| crystal | symmetry | system | theory | remark | result |
|---|---|---|---|---|---|
| alpha-Al₂O₃ | R3̄c, rhombohedral | nearest-neighbor Zn(Al)–Cl(O) pair, charge +1, spin 1/2, about C1 symmetry, nucleus: Al with 6 O at 1.82 to 2.01 Å, 1.87 Å from the atom with the most spin | PBEsol on HSE06 geometries | - | aluminum-27 nuclear quadrupole coupling eQV_zz/h -3.11 MHz; net spin within the atom's Voronoi cell -0.005 electrons |
| AlN | - | nearest-neighbor Zn(Al)–Zn(Al) pair, charge 0, spin 1, about Cs symmetry, nucleus: Al with 4 N at 1.87 to 1.90 Å, 1.87 Å from the atom with the most spin, mean of 2 alike | r2SCAN on HSE06 geometries | sensitive to the k-mesh | aluminum-27 nuclear quadrupole coupling eQV_zz/h 4.15 MHz; net spin within the atom's Voronoi cell -0.003 electrons |
| o-HfO₂ | Pca2₁, orthorhombic | nearest-neighbor Al(Hf)–Al(Hf) pair, charge -1, spin 1/2, about C1 symmetry, nucleus: Al with 6 O at 1.86 to 2.03 Å, part of the defect, 1.86 Å from the atom with the most spin | DD-PBE0 on HSE06 geometries | this charge is never the stable one; the electron may be partly the host's own | aluminum-27 nuclear quadrupole coupling eQV_zz/h -6.36 MHz; net spin within the atom's Voronoi cell -0.009 electrons |
| MgO | - | nearest-neighbor B(Mg)–Al(Mg) pair, charge +1, spin 1/2, about Cs symmetry, nucleus: Al with 6 O at 1.91 to 2.07 Å, part of the defect, 3.5 Å from the atom with the most spin | DD-PBE0 on HSE06 geometries | the sign means little, as η is near 1 | aluminum-27 nuclear quadrupole coupling eQV_zz/h -2.34 MHz |
| C-type Y₂O₃ | - | nearest-neighbor Al(Y)–Al(Y) pair, charge +1, spin 1/2, on the Y site with 6 O at a mean 2.28 Å and the Y site with 6 O at a mean 2.28 Å, about C1 symmetry, nucleus: Al with 5 O at 1.85 to 1.97 Å, part of the defect, 1.97 Å from the atom with the most spin | HSE06 | a lower, rearranged state exists | aluminum-27 nuclear quadrupole coupling eQV_zz/h 3.19 MHz; electric field gradient asymmetry parameter 0.68; net spin within the atom's Voronoi cell -0.010 electrons; l = 0 projected spin population in the atom's PAW sphere -0.003 electrons; local p-channel spin population (PAW-sphere projection) -0.005 electrons; d-projected spin magnetization within the atom's PAW sphere -0.002 electrons |